Calculated properties

DFT (r2SCAN) run on cubic lanthanum monogermanide in #216 finished: mass density = 4.452 g cm⁻³, mean nearest-neighbour (NN) spacing = 2.948 Å, a = 6.808 Å, closest interatomic contact involving lanthanum = 2.948 Å
DFT (r2SCAN) run on In4AlP3As2 in Imm2 finished: mass density = 4.738 g cm⁻³, mean nearest-neighbour (NN) spacing = 2.502 Å, a = 4.162 Å, lattice parameter b = 20.89 Å, lattice constant c = 5.876 Å, average nearest-neighbor distance at the 4-coordinate Al site = 2.407 Å